Crystal, Symmetry, Case, Theory, Remark, Result
RbTlO(100) surface, P4/nmm, film 7.6 angstroms in thickness, PBE, doubtful: it includes the strain energy of another functional's geometry, surface energy 0.14 J/m²
cobalt aluminide (CoAl), -, "film with its surfaces parallel to the (100) planes, thickness: approx. 8 Å, indexing: ordered cell, substitution: Si for outermost Al", PBE, -, mean distance to the nearest neighbour 2.403 Å; height between the outermost atoms 6.464 Å; distance from a replaced site to the nearest atom of the rest of the film 2.387 Å
KTlAg6Se4, Cm, -, MACE-MPA-0 (machine-learned potential), -, shear modulus (Hill average) 8.31 GPa; Young's modulus (Hill average) 22.62 GPa; highest zone-centre vibration of the computed cell 160.8 cm⁻¹; energy of mixing from KAg3Se2 and TlAg3Se2 in the C2/m structure -0.423 meV/atom; Poisson's ratio (Hill average) 0.362; longitudinal speed of sound in a polycrystal 2.398 km/s
molybdenum (Mo), -, "film with its surfaces parallel to the (111) planes, approximately 13 Å thick, with In on the outermost Mo sites", PBEsol, -, density of states within about 0.2 eV of the Fermi level 0.899 states/eV per atom